When Ti63Fe (space group No. 42) is calculated with r2SCAN meta-GGA, the rigidity modulus is 51 GPa and the Young's modulus E is 133 GPa.

We ran r2SCAN+rVV10 on HgGeSe (space group P21/m) and found that its rigidity modulus is 11 GPa and its Young's modulus E is 30 GPa.

When Ag2ZnGeTeS3 (space group Cm) is calculated with r2SCAN meta-GGA, the rigidity modulus is 19 GPa and the Young's modulus E is 50 GPa.

We ran r2SCAN+rVV10 on CdSbAs (space group P3m1) and found that its rigidity modulus is 23 GPa and its Young's modulus E is 61 GPa.

When MgPt6Al8 (space group R-3) is calculated with r2SCAN meta-GGA, the rigidity modulus is 77 GPa and the Young's modulus E is 199 GPa.

We ran r2SCAN meta-GGA on ZnMn3O7 (space group No. 148) and found that its rigidity modulus is 51 GPa and its Young's modulus E is 134 GPa.

When Y12Sn5S28 (space group No. 1) is calculated with r2SCAN+rVV10, the rigidity modulus is 28 GPa and the Young's modulus E is 74 GPa.

When Mg2SnGeN4 (space group No. 31) is calculated with r2SCAN meta-GGA, the rigidity modulus is 78 GPa and the Young's modulus E is 198 GPa.

When MgNbPt2 (space group No. 123) is calculated with r2SCAN meta-GGA, the rigidity modulus is 97 GPa and the Young's modulus E is 246 GPa.

We ran r2SCAN meta-GGA on Gd3BiO4Br4 (space group Amm2) and found that its rigidity modulus is 23 GPa and its Young's modulus E is 54 GPa.

When V3Ga2C (space group No. 213) is calculated with r2SCAN meta-GGA, the rigidity modulus is 125 GPa and the Young's modulus E is 311 GPa.

When W3Ge4 (space group I4/mmm) is calculated with r2SCAN meta-GGA, the rigidity modulus is 154 GPa and the Young's modulus E is 370 GPa.